## NiHfF6 (space group Fm-3m)
HSE06 results
calculated least direct gap: 6.66 eV
density: 4.54 g/cm³
energy above competing phases: -28 meV/atom

## AgInGeSe4 (space group I-4)
r2SCAN+rVV10 results
calculated least direct gap: 1.36 eV

## BaSrSiS4 (space group Pnma)
HSE06 results
calculated least direct gap: 4.00 eV
calculated band gap with spin-orbit coupling: 4.00 eV
density: 3.61 g/cm³
energy above competing phases: 34 meV/atom

## orthorhombic strontium metatantalate (space group Pnma, No. 62)
HSE06 results
calculated least direct gap: 4.86 eV
calculated band gap with spin-orbit coupling: 4.84 eV
expt.: band gap = 4.4 eV (orthorhombic)